Computed values

Crystal; Symmetry; System; Method; Remark; Surface formation energy [J/m2]
BaThO3; Pm-3m; (100) surface; DFT (r2SCAN); perhaps lowered by a distortion; 0.71
(110) Hg2AgBSe4 surface; I-4, tetragonal; -; r2SCAN+rVV10; -; 0.49
Y2Ge2O7; P21/c; (102) surface; DFT (r2SCAN); -; 0.99
(10-2) SnRbS4 surface; P21/c, monoclinic; -; r2SCAN+rVV10; -; 0.28
ScIrGe; Pnma; (112) surface; DFT (r2SCAN); -; 1.70
Mg3Rh4As; I4/mmm; (101) surface; DFT (r2SCAN); -; 1.78
BaMg6Si2; C2/m; (10-1) surface; DFT (r2SCAN); -; 0.70
Ta2V3Os; R-3m; (11-26) surface; DFT (r2SCAN); -; 3.44